[HISS] Cu₂Pt₃ in P4/m, No. 83, (110) surface, 17.2 Å film (remark: doubtful: it includes the strain energy of another functional's geometry): surface energy = 1.98 J/m2
[TM] PtSTe in P2₁/m, No. 11, (010) surface, 13.6 Å film (remark: doubtful: it includes the strain energy of another functional's geometry): surface energy = 1.03 J/m2
[PBEsol] InLaMgSr in F4̄3m, No. 216, (110) surface, 14.0 Å film: surface energy = 0.69 J/m2
[PBEsol] CuSbSe₃Sn in P2₁/m, No. 11, (010) surface, 6.0 Å film: surface energy = 0.38 J/m2
[r2SCAN] KRhTe₂ in R3m, No. 160, (112̄0) surface, 6.1 Å film: surface energy = 0.55 J/m2
[r2SCAN] Ti5Mo3 in P4/mmm, (110) surface, 6.7 Å film: surface energy = 2.21 J/m2
[r2SCAN] K2TlVSe4 in I-42m, (100) surface, 7.8 Å film: surface energy = 0.20 J/m2
[HSE06] AsCaLaSe in R3m, No. 160, (112̄0) surface, 12.8 Å film: surface energy = 0.98 J/m2
[r2SCAN] Ag₂AuSe₄Si in I4̄2m, No. 121, (100) surface, 11.5 Å film: surface energy = 0.28 J/m2
[r2SCAN] AgCu in P4/nmm, No. 129, (100) surface, 8.5 Å film: surface energy = 1.32 J/m2
[r²SCAN+SOC] AsBBaIr₂ in I4mm, No. 107, (100) surface, 7.9 Å film (remark: doubtful: it includes the strain energy of another functional's geometry): surface energy = 1.22 J/m2
[r2SCAN] AlB2-type YB2 in P6/mmm, (10-11) surface, 11.4 Å film: surface energy = 1.82 J/m2
[SG4] GeMg₂PtSr in I4mm, No. 107, (100) surface, 6.6 Å film: surface energy = 1.09 J/m2
[r²SCAN+D3(BJ)-ATM] HgZnS2 in Pmc21, (010) surface, 20.7 Å film: surface energy = 0.36 J/m2
[HSE06] FeRh₃Sc₄ in I4/mmm, No. 139, (100) surface, 4.5 Å film (remark: doubtful: it includes the strain energy of another functional's geometry): surface energy = 1.47 J/m2
[LDA] AgCePb in P6₃mc, No. 186, (101̄0) surface, 4.2 Å film (remark: doubtful: it includes the strain energy of another functional's geometry): surface energy = 1.24 J/m2